{"formula": "B1 PbTe", "case": "(001) face, 16.4 Å thick", "xc": "HSE", "conduction band minimum below the vacuum level [eV]": 3.65, "observed": "PbTe (Fm-3m): electron affinity 4.7 eV"}
{"formula": "zinc-blende InSb", "sg": "F-43m", "case": "(110) surface, 11.7 Å film", "xc": "r²SCAN+rVV10", "conduction band minimum below the vacuum level [eV]": 4.01, "observed": "electron affinity 4.59 eV (single crystal, (110) face, photoelectric threshold minus gap)"}
{"formula": "SiP", "case": "neutral Si-on-P antisite (site 1 of 3) in a sheet, 36-atom cell", "xc": "PBEsol+D3", "remark": "doubtful", "conduction band minimum below the vacuum level [eV]": 4.96}
{"formula": "3C-SiC", "sg": "F-43m", "case": "(110) surface, 10.8 Å film, hydrogen-capped", "xc": "WC", "conduction band minimum below the vacuum level [eV]": 3.39}
{"formula": "BiInSb2Te6", "sg": "Cm", "case": "atomically thin sheet, layer count 1", "xc": "PBE+D3(BJ)", "remark": "doubtful", "conduction band minimum below the vacuum level [eV]": 4.71}
{"formula": "PbCdSeTe", "sg": "R3m", "case": "(11-20) face, 8.5 Å thick", "xc": "LDA", "conduction band minimum below the vacuum level [eV]": 4.12}
{"formula": "CdHgTe2", "case": "(11-20) film, about 9 Å thick ({110} on the underlying cubic axes)", "xc": "GGA-PBEsol", "conduction band minimum below the vacuum level [eV]": 4.14}
{"formula": "brucite H2MgO2", "case": "atomically thin sheet, 2 layers thick", "xc": "TPSS", "conduction band minimum below the vacuum level [eV]": 0.86}